r2SCAN gives a boron dopant on a silicon site complexed with a phosphorus dopant on a silicon site in beta-Si3N4 (charge 0, C1 symmetry, local vibrational mode: the 5th highest of 6, in a phonon gap) (remark: may lie within the host's longitudinal optical band) a fraction of the mode's kinetic energy localized on the defect's B atom of 0.26, a normalized kinetic energy distribution (KED) weight in the mode for a neighboring N atom 1.64 Å away from the defect's P of 0.12, a fraction of the mode's kinetic energy localized on the defect's P atom of 0.07, a normalized kinetic energy distribution (KED) weight in the mode for a neighboring N atom 1.58 Å away from the defect's B of 0.04, a fraction of the mode's kinetic energy on a nearby Si atom of 0.03 and a normalized kinetic energy distribution (KED) weight in the mode for a neighboring N atom 1.56 Å away from the defect's B of 0.02.